Simulation summary

| compound | system | theory | z_max − z_min of the non-H nuclei in the slab [Å] | smallest separation between two non-hydrogen atoms [Å] |
|---|---|---|---|---|
| (0001)-oriented lonsdaleite-type Sn surface | d_slab = 15.4 Å, hydrogen termination | PBE | 12.40 | 2.858 |